Computed values

bare Co(0001), surface Co atom (bonded to 9 Co, and to N of the adsorbate; 0.2 Å above the adsorbate-free surface's top heavy atom) beside intact adsorbed N2, coverage 1.19 per nm² | r2SCAN ΔSCF on r2SCAN+rVV10 geometries (remark: its calibration, in a metal, may not carry over; about the mean of a spin-split line) | Co 2p3/2 BE (vs. EF, one-point calibration to experiment) 778.45 eV
clean CoSi₂(111) with the surface stacking sequence Si/Co/Si, surface Co atom (bonded to 7 Si, and to O and Ru of the adsorbate; 0.7 Å below the adsorbate-free surface's top heavy atom) beside reacted RuO4 (split into O3Ru (on Co and Si) and O (on Co and Si)), at a coverage of 0.91/nm² | RPBE ΔSCF on r2SCAN+rVV10 geometries (remark: its lab check passed, but had no case like this; its calibration, in a metal, may not carry over; other products may be lower) | Co 2p3/2 BE (vs. EF, one-point calibration to experiment) 778.13 eV
adsorbate-free Pt(111), Co atom (in C11H10Co2O5; bonded to 4 C, and to Pt of the surface) of the adsorbed product of the step CCTBA → CO* + C11H10Co2O5* (CCTBA dissociates at its Co-C bond), at a coverage of 0.94/nm² | RPBE ΔSCF on r2SCAN+rVV10 geometries (remark: its lab check passed, but had no case like this; the program warned about the relaxation's electronic state; its calibration, in a metal, may not carry over; the product may have lower forms; less sure for a transition metal in a compound) | Co 2p3/2 BE (vs. EF, one-point calibration to experiment) 779.15 eV